ωB97X-D3(BJ) gives the gas-phase protonolysis TS for MoCl3I + HI → MoCl2I2 + HCl (triplet path) a H···Cl separation in the nascent bond of 1.38 Å and a Mayer bond order between the bond-forming H and Cl atoms of 0.71.
PBEsol on r2SCAN geometries predicts that a hafnium substitutional on tantalum in Ta4N3 [I4/mmm] (vacancy-ordered rock-salt structure, the lowest of the inequivalent sites) (remark: not checked against measurements) has a heat of solution of hafnium (references: bulk Hf and bulk Ta) of -1.16 eV.
RPBE//rev-vdW-DF2 predicts that HF/Si-terminated Mo3Si(110) with an F precoverage of 14.8 nm⁻² (1.35 nm² cell) (remark: the same calculation in rev-vdW-DF2 missed its lab check on clean surfaces; the surface itself rearranges; the layer rearranges into a lower form than its reference; may include a further rebuilding of the surface) has an E_ad (negative = bound) of 0.00 eV and a change in adsorption energy relative to the clean surface (positive = weaker binding) of 0.01 eV.
LC-ωPBE-D3(BJ)/SMD//B3LYP-D4 predicts that the wet-etch step in which HF in water breaks the Si-N bond of the SiCN cluster model SiF3-N(CH3)SiH3 (3 further explicit waters, etchant at 1 mol/L, associative path) (remark: this method missed its lab check) has a relative Gibbs energy of the pre-reactive complex (25 °C, separated reactants as zero) of 31.6 kJ/mol, a G_rel of the Si–F bond-forming, H-transfer transition state TS1 (25 °C, zero at separated reactants) of 35.8 kJ/mol, a ΔG of the first intermediate (adduct) vs. separated reactants at 25 °C of 8.5 kJ/mol, a Gibbs free energy change from the separated reactants to the second intermediate, an adduct, at 25 °C of -25.2 kJ/mol, a relative Gibbs energy of the third transition state (Si-O bond formation, 25 °C, separated reactants = 0) of -10.8 kJ/mol and a ΔG(INT3, adduct) vs. separated reactants at 25 °C of -53.1 kJ/mol.
RPBE on rescaled r2SCAN geometries gives a freestanding 0.69-nm-thick (100)-oriented thin film of NbAs (niobium arsenide) [I4_1md] (4 atomic layers, with 2.4 F atoms/nm² adsorbed in an ordered layer on the top face, 300 K, current along [010]) (remark: not checked against measurements; a slightly lower magnetic state may exist) a ballistic Landauer conductance per width of 3.09 G₀/nm, a Sharvin conductance per unit area of 0.343 ×10¹⁵ S/m², a ballistic conductance per area normalized to the bulk value of 6.41 and a conductivity ratio σ/σ_bulk assuming equal, constant relaxation times of 2.96.
HSE06 predicts that S on N's site next to Si on Al's site in wurtzite AlN [P63mc] (in its lowest form at each charge) (remark: not checked against measurements) has a formation energy relative to the unstrained crystal at -1.5% hydrostatic volume strain, charge +1, Fermi energy at the valence band edge of 219 meV, a formation energy relative to the unstrained crystal at +1.5% hydrostatic volume strain, charge +1, Fermi energy at the valence band edge of -213 meV, a strain-induced shift in formation energy under -2% in-plane biaxial strain on (001), q = +1, E_F = E_VBM of 175 meV, a strain-induced shift in formation energy under +2% in-plane biaxial strain on (001), q = +1, E_F = E_VBM of -171 meV, a formation enthalpy change of the defect in charge state +1 with uniaxial loading along [100] to -1% strain, preferred orientation, Fermi energy at the valence-band edge of 11 meV and a formation enthalpy change of the defect in charge state +1 with uniaxial loading along [100] to +1% strain, preferred orientation, Fermi energy at the valence-band edge of -35 meV.
r2SCAN gives a Zn atom (bonded to 4 O; 3.89 Å from the defect) at an O vacancy (charge +2; the missing O was bonded to 4 Zn; nearest metals Zn at 1.9 Å, Zn at 2.0 Å, Zn at 2.2 Å, Zn at 2.5 Å and Zn at 3.4 Å) in amorphous phase of In-Ga-Zn-O with 1:1:4 cation stoichiometry (remark: not checked against measurements; a learned potential made the glass; includes a lasting rearrangement of the glass; without the cell's charged background, about 0.2 eV higher per unit of positive charge; with the core hole its sign may differ) an initial-state Zn 1s core-level shift (CLS) from the mean Zn binding energy in the defect-free film of 0.34 eV and a Zn 1s binding energy shift without final-state effects, relative to the same atom in the absence of the defect of 0.12 eV.
HSE06 ΔSCF on r2SCAN+rVV10 geometries gives a surface Hf atom (bonded to 5 O and N, and to F of the adsorbate; 1.1 Å below the adsorbate-free surface's top heavy atom; Hf-O 2.02 to 2.31 Å, Hf-N 2.23 Å, Hf-adsorbate F 2.01 Å) beside reacted ClF3 (split into ClF (with no bond to the surface) and 2 × F (on Hf)) on amino-functionalized (001) facet of monoclinic-phase HfO2, carrying 3.8 NH2 bridges and 3.8 OH bridges per nm² (coverage 0.95 per nm²) (remark: its lab check passed, but had no case like this; the surface is metastable, as it has a lower form; its calibration, in a metal, may not carry over; other products may be lower; less sure for a transition metal in a compound) a Hf 4f7/2 binding energy (referenced to the vacuum level of the adsorbate-free surface, calibrated to one measured line) of 20.65 eV.
r2SCAN + T-matrix and Boltzmann transport predicts that a lead substitutional on carbon in 3C-silicon carbide (charge +3, 3 unpaired electrons, no free-carrier scattering, 1e20 defects/cm³) (remark: this method missed its lab check on dopants that give free carriers; the defect's scattering is probably a little low; leaves out scattering by the defect's spin or reorientation) has a κ_L (300 K, boundary MFP 20 nm) of 27.7 W/(m K), a κ_L (300 K, boundary MFP 100 nm) of 58.8 W/(m K) and a κ_L (300 K, boundary MFP 1000 nm) of 93.5 W/(m K).
r2SCAN+rVV10 on rescaled r2SCAN geometries gives interstitial Ar in Ni2Si [Pnma] (Ar takes a site of Si and pushes that atom out, under 1 bar of Ar, if no compound forms) (remark: not checked against measurements; the whole cell distorts with the interstitial, so it may depend much on the cell's size; the small cell strains the interstitial, raising its energy) a log₁₀ c_eq (dissolved Ar atoms per host atom, T = 100 °C) of -157.8, a log₁₀ c_eq (dissolved Ar atoms per host atom, T = 400 °C) of -90.5 and a log₁₀ c_eq (dissolved Ar atoms per host atom, T = 800 °C) of -59.2.
DLPNO-CCSD(T)/CBS//B3LYP-D4 plus ωB97M-V/SMD solvation predicts that the aqueous cleavage of the Zr-N bond of ZrF3-NH2 (a cluster model of the oxidised surface of a nitride of Zr) by acid hydrolysis with H3O⁺ (3 further explicit waters, etchant at 1 mol/L, hydrolysis) (remark: this method missed its lab check; the metal has fewer neighbors than in many solids, so may react far more easily than its film; the metal may hold too few waters; ωB97M-V's barriers on metals are below measured ones) has a ΔG‡(25 °C, largest rise from reactants or any earlier minimum) of 46.4 kJ/mol and a log10 of the per-bond transition state theory rate in s⁻¹ at 25 °C in 1 M etchant of 4.7.
r2SCAN+rVV10 predicts that the band of the rock of NH2 bonded to Si (one mode per cell) at the reacting site before the step N-MoCl4* + NH3 → N-MoCl3(NH2)* + HCl (earlier: MoCl5 binds at N-H and loses Cl as HCl; one surface proton had also moved) on β-Si3N4(0001) with 6.0 NH2/nm² and 6.0 NH/nm² (1.5 nm² cell) has a contribution of the assigned motion to the band of 80 %.
r2SCAN on HSE06 geometries predicts that a nitrogen–fluorine defect pair (N_O–F_O) in monoclinic zirconium dioxide (charge -1, spin 1/2, on the O site with 4 Zr at a mean 2.21 Å and the O site with 3 Zr at a mean 2.09 Å, about C1 symmetry, nucleus: Zr with 6 O at 2.10 to 2.30 Å and 1 F at 2.18 Å, with the most spin) (remark: hardly checked against measurements for such a metal; the orbital term is left out, and may be large; the isotropic part lacks core polarization; in a test radical the isotropic part was over 25% off the all-electron value) has a ⁹¹Zr dipolar hyperfine term T (A∥ = a_iso + 2T) of -8.52 MHz.
ωB97M-V/SMD//B3LYP-D4 gives the third intermediate in the aqueous cleavage of the Si-N bond of Si(OSiH3)(NH2)2-NHSiH3 (a cluster model of silicon oxynitride) by two HF (3 further explicit waters, etchant at 1 mol/L, its parts already together, associative path; at this point: adduct) a bond order (Wiberg) of the Si–N linkage to the departing fragment of 0.67, an intrinsic atomic orbital partial charge on the central silicon atom of 1.80 e, a net atomic charge of the leaving N from IAO population analysis of -1.20 e and a Wiberg bond index of the newly formed Si–F bond of 0.50.
HSE06 predicts that a (V_O + 2H) defect near the interface of Al2O3 with the Al0.25Ga0.75N(0001) substrate (0.8 Å into the amorphous Al2O3 from interface 1, the Ga face, (0001), of Al0.25Ga0.75N against Al2O3) (remark: one site in one model) has a net spin moment, q = +2 of 0.00 μ_B.
r2SCAN predicts that Zn2SnO4 (P4122) with Si on 3.12% of the Zn sites (7.7×10²⁰ cm⁻³) (periodic array of neutral dopants, site beside 4 O, at the undoped r2SCAN lattice, site symmetry 2) (remark: not checked against measurements; another form is close in energy, and other methods may prefer it) has an eigenstrain along the c axis of 0.160 %, an eigenstrain perpendicular to the c axis of 0.127 %, a lattice strain Δa/a_0 normalised by the number of dopant atoms per unit volume of 1.79 Å^3 and a theoretical band gap change due to dopant-induced lattice strain alone of -0.018 eV.
HSE06 ΔSCF on r2SCAN+rVV10 geometries gives a C atom (in C13H17Hf; bonded to H, 2 C and Hf; one of 8 alike) of the adsorbed product of the step O-H* + Hf(MeCp)2Me(OMe) → O-Hf(MeCp)2Me* + MeOH on α-cristobalite SiO2(101) surface with 4.9 single silanol groups per nm² (coverage 0.61 per nm²) (remark: not checked against measurements; the product may have lower forms) a core-level C 1s binding-energy shift (relative to C bonded to H, 2 C and Hf in gaseous Hf(MeCp)2Me(OMe), a mean over 4 such atoms) of 0.27 eV.
rev-vdW-DF2 gives an ordered monolayer of the thiol C8H18S (R-SH → RS* + ½ H2, R = octyl) on bare WC(0001), ending in W (4.55 molecules per nm², 1 per cell) (remark: not checked against measurements) a SAM formation energy per molecule vs the unfunctionalized surface and gas-phase precursor (negative if exothermic) of -3.12 eV, an areal reaction energy ΔE/A (uncoated surface and gas as reference, ΔE < 0 favorable) of -14.2 eV/nm² and a Φ_bare of 5.12 eV.
ωB97M-V//ωB97X-D3(BJ) predicts that gaseous RuH(PF3)4 has a spin multiplicity of the ground state of 2.
HSE06 gives interstitial H near the HfO2–InP(001) interface (In-terminated InP) (6.2 Å into the InP from interface 2, the lower cation-terminated (001) face of InP against HfO2, bonded to 1 P at charge +1, bonded to 1 In at charge -1, Fermi level at the VBM of InP, against H2 molecules) (remark: one site in one model; not checked against measurements) a formation energy for a defect charge of 0 of 1.68 eV.
PBEsol+SOC + Landauer transport predicts that the Σ7 (321)[-111] symmetric tilt grain boundary in rock-salt HfN (remark: the same calculation in r2SCAN missed its lab check on pure metals' clean boundaries) has a resistance–area product (RA) of 1.51 fΩ m², a mean reflection coefficient for electrons of 63.2 % and a conductance per area from the Landauer formula of 0.4175 ×10¹⁵ S/m².
DD-PBE0 predicts that the molecular O2 interstitial defect in amorphous GaZnO (Ga/Zn = 1/1) (at a site beside a void where it rests at charge 0 as a triplet O2 molecule, with O bonded to Zn at 2.33 Å, and O bonded to no metal, Fermi level at the conduction band minimum, against O2 gas) (remark: a learned potential made the glass; not checked against measurements, and a related check on crystals missed; without dispersion; one site in one model; includes a lasting rearrangement of the glass) has an energy of formation for charge state -2 of -2.57 eV.
rev-vdW-DF2 gives the reaction RhCp(CO)2(g) + 29/6 O3(g) → Rh(s) + 7 CO2(g) + 5/2 H2O(g) (remark: this method missed its lab check, putting depositions too far uphill) an electronic reaction energy ΔE_r of -37.78 eV, a free energy of reaction, ΔG_r, at 200 °C and a partial pressure of 1 bar for each gas of -39.69 eV, a free energy of reaction, ΔG_r, at 300 °C and a partial pressure of 1 bar for each gas of -40.14 eV and a free energy of reaction, ΔG_r, at 400 °C and a partial pressure of 1 bar for each gas of -40.58 eV.
optB88-vdW//rev-vdW-DF2 gives the surface reaction AlH(CH3)2Cl* + NiCl* ⟶ AlH(CH3)Cl* + Ni(CH3)Cl* on the Al-terminated Ni2Al3(10-11) slab (remark: the same calculation in rev-vdW-DF2 missed its lab check) an activation barrier with respect to the separately adsorbed reactants of 0.90 eV.
rev-vdW-DF2 gives Ni(iPr-dad) adsorbed on Al-terminated NiAl(100) (iPr-dad: 1,4-diisopropyl-1,4-diazabutadiene) (remark: this method missed its lab check) a formation energy taking Ni(s), CH4(g), NH3(g) and H2(g) as the reference states of 4.29 eV.
RPBE//r2SCAN+rVV10 gives the ligand transfer F* + Hacac → acac* + HF, which hands acac to the added Ga atom (originally bonded to 6 F) on GaF3(01-12) with a single GaF3 unit added (2.01 nm² cell) (remark: not checked against measurements) an initial-state adsorption energy E_ads (negative values indicate binding) of -0.72 eV, an energy change from the separated reactants to the products as adsorbed, desorption not included of -0.15 eV and a reaction energy with the surface in its lowest-energy configuration found, separated reactants to separated products of 0.47 eV.
LAK on r2SCAN geometries gives a Zn atom (bonded to 4 O; 3.19 Å from the defect) at an O vacancy (charge 0; the missing O was bonded to 1 In, 1 Ga and 1 Zn; nearest metals In at 2.3 Å, Zn at 2.3 Å, Ga at 2.6 Å, Ga at 2.6 Å and Zn at 3.2 Å) in amorphous phase of In-Ga-Zn-O with 1:4:1 cation stoichiometry (remark: such values missed their lab check; a learned potential made the glass; it may ionize in a larger cell; includes a lasting rearrangement of the glass) a ⁶⁷Zn C_Q of -18.3 MHz.
HSE06 gives a near-interface Ga dangling bond backed by three N, SiO2 on the polar faces of GaN (0.7 Å into the GaN from interface 1, the Ga face, (0001), of GaN against SiO2, total charge 0, reaction: Ga-Cl + H2O → Ga-OH + HCl) (remark: one path at one site in one model; not checked against measurements) an energy barrier from the initial state to the transition state of 2.05 eV, a reverse barrier of 0.35 eV and an energy difference between final and initial states, E_f − E_i of 1.70 eV.
r2SCAN+rVV10 predicts that a reconstructed hydroxylated tetragonal SrTiO3(001), SrO-terminated, with OH bridging two Sr and lattice OH, after replacing 6.6 OH per nm² by Br (1.21 nm² cell) (remark: a rebuilt layer, which a real surface needn't reach) has a valence band maximum of the slab's upper half relative to vacuum of -6.89 eV and a LUMO level of the upper half of the slab relative to vacuum of -5.01 eV.
RPBE molecular dynamics predicts that one impact of a neutral 25 eV Ne atom on monolayer of MoS2 (incident along the normal, on a line that passes 1.44 Å from S at the top and 1.89 Å from S at the top, slab at 0 K) (remark: not checked against measurements; one trajectory, not a mean) has a residual broken-bond count in the slab of 0.00.
RPBE predicts that a dangling bond on a Ga atom back-bonded to two Sb and one O, near the interface between Al2O3 and GaSb(001) terminated by Ga (0.2 Å into the GaSb from interface 1, the upper cation-terminated (001) face of GaSb against Al2O3, total charge 0, reaction: Ga• + HF → Ga-F + H) (remark: one path at one site in one model; the released atom ends up bonded, not free; an end point may not be fully relaxed; the path dips below its end; the products have a lower arrangement; not checked against measurements) has an E_FS − E(DB⁰) − E(HF, gas) of 0.62 eV.
PBEsol ΔSCF on HSE06 geometries gives an O atom (bonded to 3 Al at 1.76 to 1.86 Å; 3.8 Å from the defect's centre; 4.6 Å into the amorphous Al2O3 from the interface) at an O vacancy with added 2 F (charge 0; 2.3 Å into the amorphous Al2O3 from the interface) in a stack of a-Al2O3/a-InGaZnO4 stack (remark: atoms' shifts narrowly missed their lab check; one small model of the interface) a ΔBE(O 1s) vs. the interior mean of defect-free amorphous Al2O3 of -0.10 eV, an initial-state O 1s CLS vs. the mean line of the defect-free a-Al2O3 interior of -0.21 eV and a final-state contribution to the O 1s core-level shift relative to the mean line inside defect-free amorphous Al2O3 of 0.11 eV.